{"compound": "bare NiSi(010), in the setting Pnma, whose b is the shortest axis", "system": "surface Ni atom (bonded to 4 Si, and to C and Al of the adsorbate; 0.3 Å above the adsorbate-free surface's top heavy atom) beside intact adsorbed AlMe2(OiPr), coverage 0.44 per nm²", "method": "RPBE ΔSCF on r²SCAN+rVV10 geometries", "remark": "its lab check passed, but had no case like this; the thin slab distorts; the surface is metastable, as it has a lower form; at best metastable, as a reacted form is lower", "core-level Ni 2p3/2 binding-energy shift (relative to the substrate's own line) [eV]": -0.81}